First-principles data

Q: What does MACE-MPA-0 (machine-learned potential) give for Sc at the Zr position (Sc(Zr)) in BaZrO₃ (No. 140) (1 of 6 replaced)?
A: The substitution energy is 1.5 eV.

Task: estimate the LAK result for substitutional Ge (Ge(Si)) in Si-I (1 of 54 replaced) (remark: doubtful: it includes the strain energy of another functional's geometry).
Answer: substitution energy 0.1 eV

Task: estimate the PET-OMat-S (machine-learned potential) result for P substituting for Se in Mo2SeTe3 (P3m1) (1 in 4) (remark: doubtful: it includes the strain energy of another functional's geometry).
Answer: substitution energy 1.0 eV

Task: estimate the SCAN result for Ga substituting for Ge (next to 1 Ge and 3 Sn) in Ge3Sn (P3m1) (1 in 27) (remark: doubtful: it includes the strain energy of another functional's geometry).
Answer: substitution energy 0.0 eV

Q: What does r²SCAN+rVV10 give for In at the Al position (In(Al)) in delafossite AgAlO₂ (No. 166) (1 of 7 replaced) (remark: doubtful: it includes the strain energy of another functional's geometry)?
A: The substitution energy is 4.6 eV.

Task: estimate the PET-MAD-S 1.6 (machine-learned potential) result for Pt at the Cu position (Pt(Cu)) in CuHf₂Sb₃ (No. 115) (1 of 4 replaced).
Answer: substitution energy -1.3 eV

Q: What does SevenNet-l3i5+D3(BJ) (machine-learned potential) give for Cl substituting for S (site 3 of 4) in InGa3S4 (P3m1) (1 in 16)?
A: The substitution energy is -0.6 eV.

Q: What does PET-MAD-S 1.6 (machine-learned potential) give for Sb substituting for Sn (site 1 of 2) in Sn2GeSiO8 (Imm2) (1 in 8)?
A: The substitution energy is 0.9 eV.

Q: What does LDA give for I at the Br position (I(Br)) in Mg₃F₂Br₄ (No. 139) (1 of 16 replaced) (remark: doubtful: it includes the strain energy of another functional's geometry)?
A: The substitution energy is 0.7 eV.

Task: estimate the r²SCAN result for B at the Sn position (B(Sn)) in MgSnSb₂ (No. 160) (1 of 7 replaced).
Answer: substitution energy 2.2 eV

Q: What does GGA-PBEsol give for Bi at the Ti position (Bi(Ti)) in rutile TiO₂ (No. 136) (1 of 8 replaced)?
A: The substitution energy is 7.1 eV.

Q: What does PET-OMat-S (machine-learned potential) give for Hf at the Nb position (Hf(Nb)) in NbMoN₂ (No. 25) (1 of 8 replaced)?
A: The substitution energy is -1.2 eV.

Task: estimate the SevenNet-l3i5+D3(BJ) (machine-learned potential) result for Zn at the Ga position (Zn(Ga)) (site 2 of 4) in ordered GaSe₀.₇₅S₀.₂₅ (No. 156) (1 of 16 replaced).
Answer: substitution energy 0.5 eV

Q: What does rev-vdW-DF2 give for Tl at the Pb position (Tl(Pb)) (site 3 of 3) in MgPb₃O₄ (No. 99) (1 of 12 replaced)?
A: The substitution energy is 1.5 eV.

Task: estimate the GGA-PBE result for Pt at the Pd position (Pt(Pd)) in PdNiSi₂ (No. 11) (1 of 8 replaced).
Answer: substitution energy -0.4 eV

Q: What does r²SCAN give for Te at the I position (Te(I)) (site 1 of 2) in Sc₈P₃I₃ (No. 2) (1 of 6 replaced) (remark: doubtful: it includes the strain energy of another functional's geometry)?
A: The substitution energy is -1.2 eV.

Task: estimate the GGA-PBE result for Nb at the Zr position (Nb(Zr)) in tetragonal ZrO₂ (1 of 8 replaced) (remark: doubtful: it includes the strain energy of another functional's geometry).
Answer: substitution energy 3.3 eV

Q: What does GGA-PBE give for Al at the Ge position (Al(Ge)) (site 4 of 4) in ordered Si₀.₁₂₅Ge₀.₈₇₅ (No. 35) (doped at 1 in 28, biaxially strained by -1% in the (110) plane) (remark: doubtful: it includes the strain energy of another functional's geometry)?
A: The substitution energy is 0.2 eV.

Task: estimate the GGA-PBEsol result for Hg at the Cu position (Hg(Cu)) (site 1 of 2) in Cu₃PTe₄ (No. 121) (1 of 12 replaced).
Answer: substitution energy 0.2 eV

Q: What does LDA give for Sb substituting for Pt in a sheet of PtSe2 (1 in 12) (remark: doubtful: it includes the strain energy of another functional's geometry)?
A: The substitution energy is 0.9 eV.

Q: What does PBE+D3 give for P substituting for N (site 2 of 6) in Ga5AlN6 (P3m1) (1 in 24) (remark: doubtful: it includes the strain energy of another functional's geometry)?
A: The substitution energy is 2.8 eV.

Q: What does r²SCAN+SOC give for In at the Al position (In(Al)) (next to 12 Al) in CuAl₃ (No. 123) (1 of 24 replaced) (remark: doubtful: it includes the strain energy of another functional's geometry)?
A: The substitution energy is 0.8 eV.

Q: What does GGA-PBE give for Ge at the Al position (Ge(Al)) in ordered In₀.₅Al₀.₅P (No. 115) (1 of 8 replaced) (remark: doubtful)?
A: The substitution energy is 2.0 eV.

Q: What does r²SCAN+rVV10 give for W at the Cr position (W(Cr)) in C15 NbCr₂ (1 of 16 replaced) (remark: doubtful: it includes the strain energy of another functional's geometry)?
A: The substitution energy is 0.1 eV.

Q: What does optB88-vdW give for Zn at the Al position (Zn(Al)) in Al₂Cu (No. 164) (1 of 18 replaced) (remark: doubtful: it includes the strain energy of another functional's geometry)?
A: The substitution energy is 0.3 eV.

Task: estimate the PET-MAD-S 1.6 (machine-learned potential) result for In at the Ge position (In(Ge)) in tetragonal GeO₂ (1 of 8 replaced).
Answer: substitution energy 2.7 eV

Q: What does SevenNet-l3i5 (machine-learned potential) give for O at the H position (O(H)) in Li₄RhH₄ (No. 87) (1 of 16 replaced)?
A: The substitution energy is -2.6 eV.

Task: estimate the r²SCAN result for Cd at the Mg position (Cd(Mg)) in Mg₂VBr₆ (No. 162) (1 of 6 replaced) (remark: doubtful: it includes the strain energy of another functional's geometry).
Answer: substitution energy 2.1 eV

Task: estimate the SevenNet-0 (machine-learned potential) result for Hf substituting for Ti in TiCrB4 (P6/mmm) (1 in 4).
Answer: substitution energy 0.5 eV

Q: What does LDA give for Bi at the Ge position (Bi(Ge)) in Ge₂As₂Te₅ (No. 164) (1 of 8 replaced)?
A: The substitution energy is 0.3 eV.

Q: What does GGA-PBE give for B at the Si position (B(Si)) (next to 4 Si) in GeSi₂ (No. 156) (1 of 36 replaced) (remark: doubtful: it includes the strain energy of another functional's geometry)?
A: The substitution energy is 0.8 eV.

Q: What does MACE-MPA-0 (machine-learned potential) give for Ge at the As position (Ge(As)) in zinc-blende InAs (No. 216) (1 of 16 replaced)?
A: The substitution energy is 0.7 eV.